{"formula": "PdPtB", "sg": "Cm", "xc": "vdW-DF-cx", "remark": "doubtful: it includes the strain energy of another functional's geometry", "relative energy E_rel (reference: Pmn21 ordering) [meV atom⁻¹]": 1.389}
{"formula": "Zn4SSe3", "sg": "Pc", "xc": "PET-MAD-S 1.6 (machine-learned potential)", "relative energy E_rel (reference: Pmn21 ordering) [meV atom⁻¹]": 1.674}
{"formula": "Pb3SnS4", "sg": "P4/mmm", "case": "P4/mmm atomic arrangement", "xc": "DFT-r2SCAN", "remark": "doubtful: the cells may differ in a second way, such as a distortion that only some of them made, so their differences needn't come from the stated change", "relative energy E_rel (reference: Pmn21 ordering) [meV atom⁻¹]": 10.42}
{"formula": "MgHF", "sg": "I41md", "xc": "RPA@r²SCAN", "relative energy E_rel (reference: Pmn21 ordering) [meV atom⁻¹]": -7.035}
{"formula": "ordered CdS0.75Se0.25", "sg": "Pmc21", "xc": "PET-OMat-S (machine-learned potential)", "relative energy E_rel (reference: Pmn21 ordering) [meV atom⁻¹]": 0.318}
{"formula": "copper zinc tin sulphide", "sg": "Pmc21", "xc": "DFT-HSE06", "remark": "doubtful: it includes the strain energy of another functional's geometry", "relative energy E_rel (reference: Pmn21 ordering) [meV atom⁻¹]": 48.34}
{"formula": "silver indium disulfide", "sg": "Amm2", "xc": "DFT-r2SCAN", "relative energy E_rel (reference: Pmn21 ordering) [meV atom⁻¹]": 17.90}
{"formula": "Li3TaO4", "sg": "Pm", "xc": "PET-OMat-S (machine-learned potential)", "relative energy E_rel (reference: Pmn21 ordering) [meV atom⁻¹]": 181.9}
{"formula": "SnSSe", "sg": "Pmc21", "xc": "B1WC", "remark": "doubtful: it includes the strain energy of another functional's geometry", "relative energy E_rel (reference: Pmn21 ordering) [meV atom⁻¹]": 1.431}
{"formula": "RuPN", "sg": "P21/c", "xc": "N12", "remark": "doubtful: it includes the strain energy of another functional's geometry", "relative energy E_rel (reference: Pmn21 ordering) [meV atom⁻¹]": 106.8}
{"formula": "Li2SOH2", "sg": "Pm", "xc": "DFT-PBEsol", "relative energy E_rel (reference: Pmn21 ordering) [meV atom⁻¹]": 23.65}
{"formula": "Mg2TiSiN4", "sg": "Pm", "xc": "N12-SX", "remark": "doubtful: it includes the strain energy of another functional's geometry", "relative energy E_rel (reference: Pmn21 ordering) [meV atom⁻¹]": 28.16}